{"formula": "rhombohedral RuNi4Si10", "sg": "R-3m", "xc": "DFT (PBEsol)", "density of electronic states g(E) within roughly 0.4 eV on either side of the Fermi level [states/eV per atom]": 0.272}
{"formula": "L12 LaSn3", "sg": "Pm-3m", "xc": "DFT (PBEsol)", "density of electronic states g(E) within roughly 0.4 eV on either side of the Fermi level [states/eV per atom]": 0.550}
{"formula": "trigonal NbSi7C8", "sg": "P3m1", "xc": "GFN1-xTB (tight binding)", "density of electronic states g(E) within roughly 0.4 eV on either side of the Fermi level [states/eV per atom]": 0.194}
{"formula": "orthorhombic Ti5V3Si8", "sg": "Cmmm", "case": "ε = +3% along [001], all other strain components zero", "xc": "DFT (PBEsol)", "density of electronic states g(E) within roughly 0.4 eV on either side of the Fermi level [states/eV per atom]": 0.733, "energy difference ΔE with respect to the unstrained lattice [meV/atom]": 8.608, "uniaxial normal stress (compression negative) [GPa]": 6.545}